1. baddeleyite (zirconium(IV) oxide), B$_{Zr}$ center, each chemical potential set to the energy per atom of the pure element: r2SCAN with HSE06 band edges (remark: not checked against measurements) defect formation energy E^f for a mid-gap Fermi level 5.62 eV, favoured charge state with the Fermi energy at the middle of the band gap -1 e
2. B-Ta2O5 (space group C2/c), Er on Ta's site, with the pure elements as reservoirs: rev-vdW-DF2 with HSE06 band edges (remark: the guest's 4f shell is frozen; not checked against measurements) defect formation energy E^f for a mid-gap Fermi level 1.24 eV, favoured charge state with the Fermi energy at the middle of the band gap -2 e
3. dysprosium sesquioxide (space group Ia$\bar{3}$), Mg$_{Dy}$ center, Wyckoff site 8a, coordination number 6 with O ligands, mean distance 2.28 Å, each chemical potential equal to the energy per atom of the pure element: HSE06 (remark: the guest's 4f shell is frozen; not checked against measurements) defect formation energy E^f for a mid-gap Fermi level 3.72 eV, favoured charge state with the Fermi energy at the middle of the band gap -1 e, formation energy at the VBM for charge state +3 3.91 eV, formation energy at the VBM for charge state +2 4.22 eV, formation energy at the VBM for charge state +1 4.62 eV, formation energy at the VBM for charge state -1 6.45 eV
4. Al$_{7}$BN$_{8}$ (space group Cm), As$_{i}$ center, ordered alloy, chemical potentials referenced to the elemental phases: HSE06 (remark: a lower state may be missing; not checked against measurements) defect formation energy E^f for a mid-gap Fermi level 5.60 eV, favoured charge state with the Fermi energy at the middle of the band gap 1 e, formation energy at the VBM for charge state +3 -1.50 eV, formation energy at the VBM for charge state +2 0.65 eV, formation energy at the VBM for charge state +1 3.07 eV, formation energy at the VBM for charge state 0 6.02 eV
5. 2H-molybdenum(IV) selenide (space group P6$_{3}$/mmc), In$_{Mo}$ center, each chemical potential set to the energy per atom of the pure element: r2SCAN+rVV10 with HSE06 band edges (remark: not checked against measurements) defect formation energy E^f for a mid-gap Fermi level 4.07 eV, favoured charge state with the Fermi energy at the middle of the band gap -1 e
6. silicon carbodiimide nitride (space group Aea2), B$_{C}$ center, each chemical potential set to the energy per atom of the pure element: r2SCAN with HSE06 band edges (remark: not checked against measurements) defect formation energy E^f for a mid-gap Fermi level -0.79 eV, favoured charge state with the Fermi energy at the middle of the band gap -1 e
7. tetragonal lead(II) titanate, H$_{i}$ center, each chemical potential set to the energy per atom of the pure element: rev-vdW-DF2 with HSE06 band edges (remark: a lower state may be missing; not checked against measurements) defect formation energy E^f for a mid-gap Fermi level 0.32 eV, favoured charge state with the Fermi energy at the middle of the band gap 1 e
8. cubic diamond (carbon), O$_{C}$ center, each chemical potential set to the energy per atom of the pure element: HSE06 (remark: not checked against measurements) defect formation energy E^f for a mid-gap Fermi level 5.31 eV, favoured charge state with the Fermi energy at the middle of the band gap 0.00 e, formation energy at the VBM for charge state +2 2.95 eV, formation energy at the VBM for charge state +1 3.29 eV, formation energy at the VBM for charge state 0 5.31 eV, formation energy at the VBM for charge state -1 9.45 eV
9. ferroelectric lithium metaniobate (space group R3c), Na$_{Li}$ center, each chemical potential set to the energy per atom of the pure element: HSE06 (remark: not checked against measurements) defect formation energy E^f for a mid-gap Fermi level 0.78 eV, favoured charge state with the Fermi energy at the middle of the band gap 0.00 e, formation energy at the VBM for charge state 0 0.78 eV
10. alpha-diarsenic tritelluride (space group C2/m), Si$_{i}$ center, each chemical potential set to the energy per atom of the pure element: rev-vdW-DF2 with HSE06 band edges (remark: a lower state may be missing; not checked against measurements) defect formation energy E^f for a mid-gap Fermi level 0.76 eV, favoured charge state with the Fermi energy at the middle of the band gap 2 e
11. CuAu-I GaAlAs$_{2}$, P$_{Ga}$ center, ordered alloy, chemical potentials referenced to the elemental phases: rev-vdW-DF2 with HSE06 band edges (remark: not checked against measurements) defect formation energy E^f for a mid-gap Fermi level 2.34 eV, favoured charge state with the Fermi energy at the middle of the band gap 1 e
12. hafnium zirconate (space group P2$_{1}$), H$_{O}$ center, chemically ordered alloy, host site 2a with 2 Zr/1 Hf/1 O coordination, d$_{avg}$ = 2.21 Å, Δμ = 0 relative to the pure elements: HSE06 (remark: not checked against measurements) defect formation energy E^f for a mid-gap Fermi level 3.78 eV, favoured charge state with the Fermi energy at the middle of the band gap 1 e, formation energy at the VBM for charge state +1 0.90 eV, formation energy at the VBM for charge state -1 10.85 eV